Calculated properties

crystal; space group; case; method; remark; result
tetragonal ordered SrHf0.5Ti0.5O3; I4/m, no. 87; -; LDA; doubtful; hole mass (harmonic mean over directions) 2.122 m_e
GaAl2N3; C222; at 2.5 GPa; LAK; -; hole mass (harmonic mean over directions) 0.678 m_e
LaLuTaNbO8; P2; +1% biaxial strain in the (010) plane; r²SCAN; -; "hole mass (harmonic mean over directions) 1.957 m_e; energy relative to the unstrained cell 2.279 meV/atom; mean in-plane stress, positive in tension 3.114 GPa"
antifluorite dilithium selenide; Fm-3m, no. 225; -; GGA-PBEsol; -; hole mass (harmonic mean over directions) 0.559 m_e